Cu2Ga2S3Se (C2) was studied in PET-OMat-S (machine-learned potential), where its ΔHf equals -0.55 eV per atom.
The (11-20) facet of CoAg (P-6m2) (7.9 Å thick film) was studied in LDA, where its magnetization M equals 0.77 μB per atom.
Within PBEsol, the (100) surface of InBi (P4/nmm) (7.3 Å film) is found to have an electron work function of 3.96 eV.
Within PBE, the (100) surface of orthorhombic MnCoSi (Pnma) (8.6 Å film) is found to have a surface energy of 2.16 J/m².